First-principles data

Q: What does transition-state theory on ωB97M-V//r²SCAN+rVV10 give for the reaction SiMe3(NMe2) → SiMe3* + NMe2* (opening one of the surface's Si-O bonds; SiMe3(NMe2) = (dimethylamino)trimethylsilane) on α-cristobalite SiO2(101) surface with 4.9 Si-H groups per nm² (A = 1.63 nm², P = 10 Pa) (remark: r2SCAN+rVV10 missed its lab check on sticking probabilities; with estimated vibrations)?
A: The log10 of the forward rate constant from the adsorbed state (s⁻¹) at 250 °C is -7.0.

Q: What does transition-state theory on rev-vdW-DF2//r²SCAN+rVV10 give for the reaction Mo(CO)6 → Mo(CO)5* + CO at a full inhibitor layer of hexafluoroacetylacetone (enol) (bound by Hhfac + NH2* → C5HO2F6* + NH3; 1.7 per nm²), less one molecule per cell, on amorphous Si3N4 with 4.3×10¹⁴ cm⁻² NH2 and 4.3×10¹⁴ cm⁻² NH (A = 1.16 nm², P = 10 Pa) (remark: not checked against measurements; its edge-sharing tetrahedra may be unusually reactive; one patch of a glass that a learned potential made; the slab has a lower form; with estimated vibrations)?
A: The log10 of the forward rate constant from the adsorbed state (s⁻¹) at 250 °C is -3.4.